First-principles data

formula  symmetry  system  theory  calculated bandgap [eV]
La3In2Ga2  C2/m, monoclinic  (010) facet, 10.4 Å thick film  r2SCAN+SOC  0.00
Y5SiSe4  I4/m, tetragonal  (100) facet, 9.0 Å thick film  MS1  0.00